Simulation summary

According to WC, Ta10Ge3Si3 in Fmm2 (+2% uniaxial strain along [100], other dimensions held) has a density of states within about 0.4 eV of the Fermi level of 0.384 states/eV per atom.
At the DFT-r2SCAN level, BFN (Ba2FeNbO6) in P4/mmm (AFM stacking of FM (001) layers) shows a density of states within about 0.4 eV of the Fermi level of 0.108 states/eV per atom and a largest spin moment on one atom of 4.030 μB.
According to DFT-PBEsol, PbSiGe2 in P3m1 has a density of states within about 0.4 eV of the Fermi level of 0.163 states/eV per atom.
According to DFT-PBEsol, Ta3AlC2 MAX phase ([0001] axis strained by -2.25%, remaining dimensions unchanged) has a density of states within about 0.4 eV of the Fermi level of 0.208 states/eV per atom, an energy relative to the unstrained cell of 8.841 meV/atom and a uniaxial stress, positive in tension of -9.565 GPa.
According to DFT-PBEsol, HfMoN2 in P3m1 (-0.8% biaxial strain in the (0001) plane) has a density of states within about 0.4 eV of the Fermi level of 0.350 states/eV per atom, an energy relative to the unstrained cell of 2.528 meV/atom and a mean in-plane stress, positive in tension of -4.743 GPa.
At the PBE+D3(BJ) level, WMoS2Te2 in Pm shows a density of states within about 0.4 eV of the Fermi level of 0.321 states/eV per atom.
According to optB88-vdW, NbSnSSe3 in P3m1 has a density of states within about 0.4 eV of the Fermi level of 0.577 states/eV per atom.
At the DFT-r2SCAN level, MnFe2Ni3 in C2/m ((100) plane strained biaxially by -1.5%) shows a density of states within about 0.4 eV of the Fermi level of 0.628 states/eV per atom, a spin polarisation near the Fermi level of -44.58 % and a largest spin moment on one atom of 3.339 μB.
According to DFT-PBEsol, LiV2O4 in P2_1/m ([001] axis strained uniaxially by -4.5%) has a density of states within about 0.4 eV of the Fermi level of 0.522 states/eV per atom, a spin polarisation near the Fermi level of 87.07 % and a largest spin moment on one atom of 1.241 μB.
According to vdW-DF2, Hf3Si4N7 in Immm has a density of states within about 0.4 eV of the Fermi level of 0.259 states/eV per atom.
According to TPSS, Ag5Cu2Al5 in P3m1 (remark: doubtful) has a density of states within about 0.4 eV of the Fermi level of 0.344 states/eV per atom.
According to PBE+D3(BJ), ordered MoVS3.5Se0.5 in Pm ([001] axis strained uniaxially by -3%) has a density of states within about 0.4 eV of the Fermi level of 0.316 states/eV per atom, a spin polarisation near the Fermi level of -22.82 %, a largest spin moment on one atom of 0.638 μB, an energy relative to the unstrained cell of 3.853 meV/atom and a uniaxial stress, positive in tension of -2.259 GPa.
At the DFT-PBEsol level, HfTaNb2Si8 in Imm2 shows a density of states within about 0.4 eV of the Fermi level of 0.415 states/eV per atom.
At the DFT-PBEsol level, WReO6 in Pmma shows a density of states within about 0.4 eV of the Fermi level of 0.133 states/eV per atom.
At the DFT-PBEsol level, RuGe2 in Cmce ((001) plane strained biaxially by -1%) shows a density of states within about 0.4 eV of the Fermi level of 0.591 states/eV per atom, an energy relative to the unstrained cell of 1.536 meV/atom and a mean in-plane stress, positive in tension of -1.233 GPa.
At the DFT-PBEsol level, TiVO4 in Pnc2 (-3% uniaxial strain along [001], other dimensions held) shows a density of states within about 0.4 eV of the Fermi level of 0.417 states/eV per atom, a spin polarisation near the Fermi level of 90.40 %, a largest spin moment on one atom of 0.929 μB, an energy relative to the unstrained cell of 11.13 meV/atom and a uniaxial stress, positive in tension of -11.78 GPa.
According to DFT-PBEsol, CaPt2Al9 in P6/mmm (under biaxial strain of +2% in the (0001) plane, other dimensions fixed) has a density of states within about 0.4 eV of the Fermi level of 0.353 states/eV per atom.
At the r²SCAN+D3(BJ) level, silicon diselenide (SiSe2) in Pa-3 shows a density of states within about 0.4 eV of the Fermi level of 0.338 states/eV per atom.
According to DFT-PBEsol, ordered W0.5Mo0.5N in Cc ((001) plane strained biaxially by -2%) has a density of states within about 0.4 eV of the Fermi level of 0.421 states/eV per atom, an energy relative to the unstrained cell of 16.98 meV/atom and a mean in-plane stress, positive in tension of -13.22 GPa.
According to r²SCAN+rVV10, WMoNbO9 in P4mm (on the lattice of WMoIrO9) has a density of states within about 0.4 eV of the Fermi level of 0.313 states/eV per atom.
According to PBE+D3(BJ), GaB3N2P2 in Cm ((001) plane strained biaxially by -1%) has a density of states within about 0.4 eV of the Fermi level of 0.091 states/eV per atom, an energy relative to the unstrained cell of 2.239 meV/atom and a mean in-plane stress, positive in tension of -3.334 GPa.
According to DFT (LDA), B2 MgAg in Pm-3m (fixed MgMn cell) has a density of states within about 0.4 eV of the Fermi level of 0.257 states/eV per atom.
At the r²SCAN+SOC level, Li4GaBSb2 in R-3m (3 GPa) shows a density of states within about 0.4 eV of the Fermi level of 0.199 states/eV per atom.
According to DFT-PBEsol, Zr2CN in P4/mmm has a density of states within about 0.4 eV of the Fermi level of 0.257 states/eV per atom and an energy relative to the Pmmn order of -1.213 meV/atom.
According to rev-vdW-DF2, Fe2PCl in P4mm (fixed Mn2PCl cell) has a density of states within about 0.4 eV of the Fermi level of 1.068 states/eV per atom and a largest spin moment on one atom of 1.621 μB.
According to revTPSS, LaAl2P in P6_222 has a density of states within about 0.4 eV of the Fermi level of 0.573 states/eV per atom.
At the GFN1-xTB (tight binding) level, NbW3S2Se6 in P3m1 ((0001) plane strained biaxially by +2.4%) shows a density of states within about 0.4 eV of the Fermi level of 0.327 states/eV per atom, an energy relative to the unstrained cell of 11.53 meV/atom and a mean in-plane stress, positive in tension of 4.100 GPa.
At the DFT (LDA) level, ordered TaWSe3.5Te0.5 in P3m1 shows a density of states within about 0.4 eV of the Fermi level of 0.375 states/eV per atom.
At the DFT-r2SCAN level, titanium(II) sulfide (TiS) in Pnma (fixed TiSe cell) shows a density of states within about 0.4 eV of the Fermi level of 0.605 states/eV per atom.
According to rev-vdW-DF2, Sc4Co7Ge6 in Im-3m ([111] axis strained uniaxially by -0.8%) has a density of states within about 0.4 eV of the Fermi level of 0.574 states/eV per atom.
According to DFT-PBEsol, TaNb7C8 in P2/m (+2% biaxial strain in the (001) plane) has a density of states within about 0.4 eV of the Fermi level of 0.367 states/eV per atom, an energy relative to the unstrained cell of 16.24 meV/atom and a mean in-plane stress, positive in tension of 11.59 GPa.
According to PW91, TaWC2 in R-3m has a density of states within about 0.4 eV of the Fermi level of 0.408 states/eV per atom.